Computed values

| Formula | Space group | Functional | Near-Fermi-level density of states (DOS, window half-width ≈ 0.4 eV) [states/eV per atom] |
|---|---|---|---|
| trigonal InB5N6 | P3m1 | PBE | 0.128 |